Calculated properties

cubic rubidium calcium magnesium iodide Rb2CaMgI6 (Fm-3m) was studied in a fit to the RPA's screening (on r²SCAN's bands), where its inverse range of the dielectric screening equals 1.13 Å⁻¹.
cubic scandium fluoride (ScF3) (Pm-3m) was studied in a fit to the RPA's screening (on r²SCAN's bands), where its inverse range of the dielectric screening equals 1.33 Å⁻¹.
Within a fit to the RPA's screening (on r²SCAN's bands), NaGe3P3 (Pmc21) is found to have an inverse range of the dielectric screening of 1.18 Å⁻¹.
Within a fit to the RPA's screening (on r²SCAN's bands), cristobalite-type boron phosphate is found to have an inverse range of the dielectric screening of 1.46 Å⁻¹.
Within a fit to the RPA's screening (on r²SCAN's bands), rhombohedral francium bismuth chloride Fr3Bi2Cl9 (R3m) is found to have an inverse range of the dielectric screening of 1.23 Å⁻¹.
Within a fit to the RPA's screening (on r²SCAN's bands), tetragonal rhodium vanadate (RhVO4) (I4_1md) is found to have an inverse range of the dielectric screening of 1.44 Å⁻¹.
K2SeBr6 (Fm-3m) was studied in a fit to the RPA's screening (on r²SCAN's bands), where its inverse range of the dielectric screening equals 1.15 Å⁻¹.
hexagonal sodium barium arsenide NaBaAs (P6_3/mmc) was studied in a fit to the RPA's screening (on r²SCAN's bands), where its inverse range of the dielectric screening equals 1.12 Å⁻¹.
tetragonal cesium sodium cadmium telluride CsNaCdTe2 (I-4m2) was studied in a fit to the RPA's screening (on r²SCAN's bands), where its inverse range of the dielectric screening equals 1.11 Å⁻¹.
rhombohedral potassium silver phosphide K5AgP2 (R-3m) was studied in a fit to the RPA's screening (on r²SCAN's bands), where its inverse range of the dielectric screening equals 1.13 Å⁻¹.
BiTeBr (P3m1) was studied in a fit to the RPA's screening (on r²SCAN's bands), where its inverse range of the dielectric screening equals 1.13 Å⁻¹.
orthorhombic magnesium thioaluminate (MgAl2S4) (Imma) was studied in a fit to the RPA's screening (on r²SCAN's bands), where its inverse range of the dielectric screening equals 1.28 Å⁻¹.
chalcopyrite MgSiP2 (I-42d) was studied in a fit to the RPA's screening (on r²SCAN's bands), where its inverse range of the dielectric screening equals 1.20 Å⁻¹.
Within a fit to the RPA's screening (on r²SCAN's bands), anhydrite (calcium sulfate) is found to have an inverse range of the dielectric screening of 1.45 Å⁻¹.
K2AgAs (Cmcm) was studied in a fit to the RPA's screening (on r²SCAN's bands), where its inverse range of the dielectric screening equals 1.13 Å⁻¹.
tetragonal potassium cadmium arsenide KCdAs (P4/nmm) was studied in a fit to the RPA's screening (on r²SCAN's bands), where its inverse range of the dielectric screening equals 1.16 Å⁻¹.